DFT results

At the a mean-field microkinetic model on RPBE//rev-vdW-DF2 (worse than guessing on published processes) level, Mo growth on Mo(321) by thermal ALD, half-cycle A: MoF6, half-cycle B: Al(CH3)3 (doses: 10 Pa for 2 s then 100 Pa for 10 s, with 5 s purges) (remark: this model missed its lab check; every site acts as a step edge in the model; saturation is unsure, as dense layers rebuild the surface; no growth of Mo, with solid C favoured; that may be false, as this functional puts deposition too far uphill) shows a net Mo gain per ALD cycle at a substrate temperature of 100 °C of 0.00 atoms/nm², a net Mo gain per ALD cycle at a substrate temperature of 200 °C of 0.00 atoms/nm² and a net Mo gain per ALD cycle at a substrate temperature of 400 °C of 0.00 atoms/nm².